DFT results

According to r²SCAN, the (001) surface plane of BeP2 (P41212, tetragonal) (12.7 Å film) has an ionization energy of 5.61 eV.
At the PBEsol+DMFT level, Ga substituting for Pt in L10 CoPt (P4/mmm) (1 in 16) shows a maximum PM-phase persistent d-shell moment of 1.402 Bohr magnetons and a maximum equal-time d-shell moment of 1.845 Bohr magnetons.
According to SevenNet-l3i5 (machine-learned potential), the (010) surface plane of RuWO4 (Cmmm, orthorhombic) (10.3 Å film) has a surface energy γ of 0.80 J/m2.
At the HSE06 level, ordered In0.5Ga0.5VO4 (P2, monoclinic) shows an average volume per atom of 10.3 A^3/atom.
At the HSE03 level, Ir3VCa2 (P63/mmc, hexagonal) shows a N(E) within ~0.4 eV of EF of 0.547 states/eV per atom.
At the PBEsol level, a Mo dopant on an As site (Mo_{As}) in Co2AsO4Cl (P21/m, monoclinic) (1 in 4) shows a ΔE_sub of -2.47 eV.
According to HSE06, a Co dopant on an Al site (Co_{Al}) in FeSi-type AlPd (1 in 16) has a ΔE_sub of 1.70 eV.
At the HSE06 level, ordered Hf0.25Zr0.75P (P3m1, trigonal) shows a N(E) within ~0.4 eV of EF of 0.238 states/eV per atom.
At the HSE06 level, PbBa2B6O12 (R-3, rhombohedral) shows a calculated maximum gap around the Fermi energy of 5.372 eV and a calculated occupied-unoccupied gap of 5.372 eV.
According to rVV10, IrB2 (Pmmn) has a N(E) within ~0.2 eV of EF of 0.270 states/eV per atom.
At the HSE06 level, the (10-10) surface plane of GaMo2C MAX phase (P63/mmc, hexagonal) (7.9 Å film) shows an electron work function of 4.19 eV.
At the LDA level, the (110) surface plane of PtTa (P4/nmm, tetragonal) (11.8 Å film) shows a N(E) within ~0.2 eV of EF of 0.645 states/eV per atom.
At the r2SCAN+rVV10 level, Co substituting for Ge in hexagonal-diamond Ge (P63/mmc) (1 in 48) (remark: doubtful) shows a ΔE_sub of 1.71 eV.
At the PET-OMAD-S (machine-learned potential) level, neutral Mg on the Rh site (Mg_{Rh}) in RhMg4Ca (Pmma, orthorhombic) (24-atom cell, from the pure elements) shows a defect formation energy of 1.87 eV.
At the HSE06 level, the (100) surface plane of CuUBa2O6 (I4/m, tetragonal) (5.7 Å film) shows an ionization energy of 5.47 eV.
According to HSE06, MnLi2TeO6 (C2, monoclinic) has a lattice parameter along the a axis of 5.138 Å, a b of 8.537 Å, a cell parameter along the c axis of 5.280 Å, a ρ of 4.545 g/cc, a mean nearest-neighbour distance of 1.920 Å and an angle between the a and c axes of the conventional cell of 112.7 °.
At the PET-MAD-S 1.6 (machine-learned potential) level, Ba2N2Cl (C2/c, monoclinic) shows an average volume per atom of 24.1 A^3/atom.
At the HSE06 level, neutral In on the As site (In_{As}) (site 5 of 5) in In6NAs5 (P3m1, trigonal) (36-atom cell) shows a calculated occupied-unoccupied gap of 0.000 eV.
At the r²SCAN level, neutral Al on the Cu site (Al_{Cu}) in AlCu2Ta (P4/mmm, tetragonal) (32-atom cell) shows a mean outward relaxation of the nearest neighbours around the defect of 0.019 Å and a maximum host-atom displacement of 0.088 Å.
According to PBEsol, Ga6InP3As4 (R3m, rhombohedral) (remark: doubtful: it relaxed to a cell whose proportions differ from the given one's by over 8%) has a calculated maximum gap around the Fermi energy of 0.596 eV and a calculated occupied-unoccupied gap of 0.596 eV.
According to PBEsol, ordered Mg0.5Cd0.25Zn0.25S (Cm, monoclinic) (remark: without LO-TO splitting) has an ω_max(Γ) of 359 cm⁻¹.
At the HSE06 level, a S dopant on a Se site (S_{Se}) (next to 3 Cd and 1 Mg) in ordered Mg0.125Cd0.75Zn0.125Se (I-4m2, tetragonal) (1 in 16) (remark: doubtful) shows a ΔE_sub of -0.10 eV.
At the r²SCAN level, Sn6InCuAu4 (P1, triclinic) shows a lattice parameter along the a axis of 4.330 Å, a b of 5.558 Å and a cell parameter along the c axis of 11.88 Å.
At the r²SCAN level, BaGa4O7 (Pmn21) shows an E_form of -2.28 eV/atom.